Ba3 Ca1 Sr3(0001) slab (P63/m), 3.4 Å thick film | r2SCAN meta-GGA | surface energy: 0.4 J m⁻²
monoclinic arsenic triselenide, point defect Te_Se (site 1 of 3), 1/24 substitution | DFT-LDA (remark: doubtful: it relaxed to a cell whose proportions differ from the given one's by over 8%) | substitutional energy: 0.4 eV
Ba2 Ge1 P2 (P21/c), point defect B_Ge, 1/8 substitution | HSE06 hybrid DFT | computed HOMO-LUMO energy gap ΔE_HL: 0.464 eV | net spin magnetization integrated over the cell: 0.999 μB | largest on-site spin moment: 0.128 μB
YAgCuIn (F-43m) | r2SCAN meta-GGA | formation enthalpy: -0.4 eV atom⁻¹
As1 Ga3 In3 N5 (Cm), point defect C_N (site 4 of 5), 1/15 substitution | DFT (PBEsol) (remark: doubtful) | substitutional energy: 1.2 eV
SrBe2PAs (I4mm), neutral As vacancy, 25-atom cell, from the pure elements | HSE06 hybrid DFT (remark: doubtful: it includes the strain energy of another functional's geometry) | ΔE_f: 3.4 eV
Ge1 O8 Ti1 Zr2 (I-4), point defect Ga_Ge, 1/4 substitution | r2SCAN meta-GGA | a: 4.933 Å | unit-cell edge length c: 10.51 Å | ⟨d⟩ from the doped site to its 4 NNs: 1.849 Å | volume change per atom: 0.413 %
La4 Po1 Te3 (Pm-3m), neutral point defect v_La (next to 6 Te), 32 atoms per supercell, pure elements as reference | HSE06 hybrid DFT (remark: doubtful: it includes the strain energy of another functional's geometry) | ΔE_f: 1.6 eV
CaAgCuSi2, (100) film, about 8 Å thick | HISS (remark: doubtful: the k-mesh, or the interpolation on it, may be too coarse) | E_vac − E_F: 4.0 eV
TlPdF3 (Pm-3m), neutral Tl vacancy, 40-atom cell | PBEsol+DMFT | maximum dynamically screened moment of a d shell in the paramagnetic state: 1.660 μB | max. instantaneous d moment: 1.777 μB
Cl2 Cr1 F4 La1 (I4/mmm) | r2SCAN meta-GGA (remark: doubtful) | hole conductivity effective mass (directional harmonic mean): 3.267 m₀
Ba1 Ge2 Ni1 (P21/m) | DFT-LDA | N(E) within ~0.4 eV of E_F: 0.621 states/eV per atom
TiPt6Ga (P4/mmm), Au substituting for Pt (next to 2 Ga, 8 Pt and 2 Ti), 1 in 24 | r2SCAN meta-GGA | substitutional energy: 0.7 eV
CaCo4As2 (P42/mnm) | DFT (PBEsol) | isotropic aggregate V_S: 3.388 km s⁻¹ | Debye temperature from elastic constants: 474.4 K
Ir2 La4 Rh1(001) slab (C2/m), 12.6 Å thick film | r2SCAN meta-GGA | E_vac − E_F: 2.7 eV
ZnP2O4H4 (Pmma) | HSE06+D3(BJ) | computed width of the largest electronic gap close to E_F: 5.819 eV | computed HOMO-LUMO energy gap ΔE_HL: 5.819 eV